First-principles data

ZrTi$_{4}$N$_{5}$ (I4/m), -1.5% uniaxial strain along [100] by PBEsol -> lattice constant c 4.309 Å, density 5.997 g/cm³, mean distance to the nearest neighbour 2.074 Å, shortest distance from N to its first shell of neighbours 2.042 Å, longest distance from N to its first shell of neighbours 2.201 Å, mean transverse strain 0.320 %